We ran ωB97M(2)//PBE0-D3(BJ) on the gas-phase reaction TiCl3(NHEt) → TiCl3(NH2) + C2H4 (remark: not checked against measurements) and found that its ΔH‡ (298 K), one step is 296.5 kJ mol⁻¹.

We ran TASK on a Ga dangling bond (backed by three N) with Ge in place of the Ga near the interface of SiO2 on the polar faces of GaN (depth 0.7 Å in the GaN, Ga-polar (0001) face against SiO2, interface 1) (remark: one site in one model; the same calculation in HSE06 missed its lab check) and found that its thermodynamic charge-state transition energy (+2/+1) from the valence band top of GaN is 0.62 eV and its thermodynamic charge-state transition energy (+1/0) from the valence band top of GaN is 1.40 eV.

We ran optB88-vdW//rev-vdW-DF2 on cyclo[CH2CH2CH2CH2CHCH] adsorbed on Al-terminated γ-TiAl(110) (remark: the same calculation in rev-vdW-DF2 missed its lab check on binding energies) and found that its Gibbs free energy change on adsorption (harmonic) at 200 °C and 10 Pa is 0.54 eV, its Gibbs free energy change on adsorption (harmonic) at 300 °C and 10 Pa is 0.78 eV and its Gibbs free energy change on adsorption (harmonic) at 400 °C and 10 Pa is 1.01 eV.

When an O atom (bonded to 4 In; 3.99 Å from the defect) at an O vacancy (charge 0; the missing O was bonded to 3 In and 1 Zn; nearest metals Zn at 1.7 Å, In at 2.1 Å, In at 2.1 Å, In at 2.6 Å and In at 3.5 Å) in amorphous 2:1:1 indium-gallium-zinc oxide is calculated with LAK on r²SCAN geometries (remark: such values missed their lab check; a learned potential made the glass), the oxygen-17 quadrupolar coupling C_Q is 2.78 MHz.

When solid Al2(C6H11O)2Cl4 (C6H11O has SMILES [O-]C1CCCCC1) (molecular solid crystallizing in P-1, primitive cell containing 1 formula unit) is calculated with PBE0-D4//rev-vdW-DF2 (remark: the same calculation in rev-vdW-DF2 missed its lab check on differences between like compounds; melting and decomposition are ignored; this method overstates metal-organics' vapor pressures, on average over tenfold), the log10(p_vap/Pa) at 25 °C is -3.6, the log10(p_vap/Pa) at 150 °C is 2.7, the log10(p_vap/Pa) at 200 °C is 4.3, the log10(p_vap/Pa) at 250 °C is 5.6 and the sublimation point at 1 Torr is 406 K.

We ran r²SCAN+rVV10 on a (001) superlattice of rutile TiO2 and ZrO2 (1 and 1 cation planes in turn, stress-free, space group Cmc21, the ideal rutile cell's axes a ≤ b) (remark: not checked against measurements; the cell is polar, so this may be a frozen ferroelectric's response; undoped rutile TiO2 comes out much too soft) and found that its P_ionic from formal oxidation states is 22.5 μC cm⁻².

We ran ωB97M-V//ωB97X-D3(BJ) on gaseous InCl2(OSiH3) (name: dichloro(siloxo)indium) and found that its O 2p character of the orbital vacated on vertical ionization is 55 %, its H 1s character of the orbital vacated on vertical ionization is 33 %, its Si 3p character of the orbital vacated on vertical ionization is 7 % and its rms radius of the hole orbital for vertical ionization is 1.7 Å.

When the gas-phase dissociation InEt(hmds)⁻ → InEt⁻ + hmds (hmds: bis(trimethylsilyl)amido) is calculated with ωB97M-V//ωB97X-D3(BJ) (remark: not checked against measurements), the dissociation energy D_0 is 3.86 eV.

When the reaction Mo((CH3)3CNH2)((CH3)3CN)N* → Mo((CH3)3CN)N* + (CH3)3CNH2* on Mo/N-terminated β-Mo2N(001) is calculated with RPBE//rev-vdW-DF2 (remark: this method puts whole depositions too far uphill; the program warned about an electronic state), the energy of reaction with all species adsorbed separately is 0.16 eV.

When planar-constrained hexagonal h-GaN with 8.33% of the cations replaced by Gd (ε_xx = ε_yy = -3% referred to the wurtzite phase's (0001) plane, one SQS realization, Ga44Gd4N48) is calculated with r²SCAN (remark: not checked against measurements), the unit-cell parameter a is 3.145 Å and the lattice constant c is 6.129 Å.

We ran r²SCAN+rVV10 on the Ta_W-V_Se defect pair in a free-standing 2H-WSe2 monolayer (remark: not checked against measurements) and found that its formation energy when neutral (from bcc Ta, bcc W and solid Se) is 2.08 eV.

We ran optB88-vdW//r²SCAN+rVV10 on the reaction HfCl4 → HfCl3* + Cl* at a full inhibitor layer of acetylacetone (enol) (bound by Hacac → C5H7O2* + ½ H2; 2.7 per nm²) on bare copper(111) (lateral cell area: 1.48 nm²) (remark: not checked against measurements; the inhibitors move aside, over an unknown barrier) and found that its apparent barrier (transition state vs. separated reactants) is -1.63 eV, its activation barrier from the adsorbed state is 0.23 eV, its increase in TS energy caused by the inhibitor, relative to the uninhibited surface, each at its best site is -0.93 eV and its final-state energy with products adsorbed, relative to reactants at infinite separation is -2.44 eV.

We ran HSE on Hf0.5Zr0.5O2 (polar orthorhombic Pca2₁) doped with Dy on 6.25% of the cation sublattice and charge-balanced by vacancies on 1.56% of O sites (fully relaxed, one Hf15Zr15Dy2O63 special quasirandom structure (SQS), single-domain, x_1 along the long axis and x_3 along P, with P referenced to fluorite) (remark: not checked against measurements) and found that its e33 is -1.22 C/m², its e31 is -1.62 C/m², its e32 is -1.50 C/m², its e15 is -0.26 C/m² and its e24 is 0.56 C/m².

When the reaction AsH3 → AsH2* + H* on amorphous Al2O3 with 7.2 OH per nm² (1.11 nm² cell) is calculated with r²SCAN+rVV10 (remark: one patch of a glass that a learned potential made; the slab has a lower form), the bond distance of the new As-O bond in the final state is 1.91 Å and the bond distance of the new H-Al bond in the final state is 1.60 Å.

We ran RPBE//rev-vdW-DF2 on the dissociation of adsorbed CH3CH(CH2)CH3 into adsorbed CH3C(CH2)CH3 and H on the Al/Rh-terminated RhAl(110) surface and found that its E_a from the adsorbed reactant is 0.62 eV.

When H2O/fluorinated rutile-TiO2(110) (F_t 5.2 nm⁻², F_br 5.2 nm⁻²) (intact molecule, surface coverage 0.87 nm^-2) is calculated with r²SCAN+rVV10 (remark: the surface is metastable, as it has a lower form), the net charge of the adsorbed species by Bader partitioning is 0.13 e and the change in vacuum level on adsorption is -0.42 eV.

When the gas-phase ion-pair formation e⁻ + ZnH(SiMe3) → ZnH⁻ + SiMe3⁺ + e⁻ is calculated with ωB97M-V//ωB97X-D3(BJ) (remark: not checked against measurements), the 0 K thermochemical limit for the reaction is 8.16 eV.

We ran LAK on the O site occupied by C in a stack of amorphous Al2O3 between two TiN(001) contacts with an extra 5.2 O per nm² (at interface 1, 2.0 Å away from the last atomic plane of the electrode, bonded to 2×Al and 1×Ti, 8.6×10¹³ cm⁻²) (remark: one site in one model; another form of the defect shifts it differently; only its sign was checked against measurements) and found that its shift in electron barrier height (positive if the EWF increases) is 0.00 eV.

When ethylenediamine-promoted Si–O bond hydrolysis of the SiO2 cluster model SiF3-OSiH3 in water (extra explicit waters: 3, etchant: 1 M, mechanism: associative) is calculated with PBE0-D3(BJ)/SMD//B3LYP-D4 (remark: this method missed its lab check; no saddle was found, so a constrained structure stands in for it; in ωB97M-V/SMD it lies below a neighboring minimum, so is no barrier from that side), the ΔG_TS1 referenced to the separate reactants (Si–O bond making and H transfer, T = 25 °C) is 29.5 kJ mol⁻¹.

We ran r²SCAN on the Ru(0001)/TaN(111)/Ru(0001) junction with an 3-atomic-plane, Ta-terminated rock-salt TaN spacer between hcp Ru electrodes (bottom-up layer order, 4:3:4 surface meshes in the common cell, largest strain 0.3%, in-plane misorientation of close-packed rows 30° between layers 1 and 2 and 30° between layers 2 and 3) (remark: this method missed its lab check; an idealized interface) and found that its W_adh (TaN/upper Ru) is 5.99 J/m².

When a substrate-free layer, 1.27 nm thick, parallel to the (100) plane of cubic cobalt aluminide (space group Pm-3m) (9 atomic layers thick, Al-terminated top and bottom, current in the [010] direction at 300 K) is calculated with GGA-PBEsol (remark: not checked against measurements), the ballistic Landauer conductance per width is 10.3 G₀/nm, the Sharvin conductance per unit area is 0.627 ×10¹⁵ S/m², the ballistic conductance per unit area relative to bulk is 1.29, the σ/σ_bulk (same constant τ) is 1.26 and the percentage of ballistic conductance carried by majority-spin electrons is 71 %.

When the gas-phase dissociation SnH2(NCMe)⁺ → SnH2 + MeCN⁺ (NCMe: acetonitrile) is calculated with ωB97M-V//ωB97X-D3(BJ) (remark: not checked against measurements), the dissociation energy D_0 is 5.43 eV.

We ran r²SCAN+rVV10 on a shorted capacitor of polar (Pca21) ZrO2 (111) between Al(111) electrodes (6 cation planes thick, fcc Al strained to fit the film, abrupt single-domain model, polarization counted from cubic fluorite) (remark: this method missed its lab check; includes any change in the interface's bonding) and found that its change in electron barrier height on polarisation reversal (pointing away from the electrode minus towards it) is -0.11 eV, its electron barrier change ΔΦ_n upon switching, scaled to the thick-film limit (polarization away from the electrode minus toward it) is -0.10 eV and its effective screening length is -0.015 Å.

When the reaction RuO4 → RuO3* + O* at a full inhibitor layer of N,N-dimethylaniline (bound by PhNMe2 → C8H10N* + ½ H2; 1.9 per nm²), less one molecule per cell, on bare ruthenium(0001) (lateral cell area: 1.57 nm²) is calculated with r²SCAN+rVV10 (remark: not checked against measurements), the final-state energy with products adsorbed, relative to reactants at infinite separation is -5.82 eV.